Computed values

## YSc5In4 (space group P4/mmm)
r2SCAN results
4d-projected local density of states at the Fermi level per eV per yttrium atom: 0.68
3d-projected local density of states at the Fermi level per eV per scandium atom: 0.77
5s-projected local density of states at the Fermi level per eV per indium atom: 0.022
5p-projected local density of states at the Fermi level per eV per indium atom: 0.18